- tetragonal GeO2: RPBE isotropic shear modulus 116 GPa, Young's modulus (isotropic average) 287 GPa, Poisson coefficient ν in the isotropic approximation 0.236, elastic constant C11 232 GPa, elastic constant C12 115 GPa, elastic constant C13 141 GPa; vs experiment: shear modulus = 150 GPa (tetragonal, isotropic average), Young's modulus = 378 GPa (tetragonal, isotropic average), Poisson's ratio = 0.26 (tetragonal), C11 = 337.2 GPa (rutile structure, 298 K), C12 = 188.2 GPa (rutile structure, 298 K), C13 = 187.4 GPa (rutile structure, 298 K)
- Al6BeO10 (space group P21/c): BLYP ΔEf -3.17 eV per atom; vs experiment: Al6BeO10 (phase not stated): formation enthalpy = -1342.6 kcal/mol (298 K)